Y4Zn3Al in #166 was studied in DFT-LDA, where its DOS near EF (about ±0.2 eV) equals 0.942 states/eV per atom.